DFT results

crystal  symmetry  functional  energy relative to the Im-3 structure [meV/atom]
hexagonal WO3  P6/mmm  PET-OMAD-S (machine-learned potential)  3.66